Computed values

At the Stillinger-Weber (force field) level, ordered ZnS0.5Te0.5 [P3m1] shows a volume of 24.3 Å³/atom. According to DFT-PBEsol, Au3Ir2 [Immm] has a volume of 15.8 Å³/atom.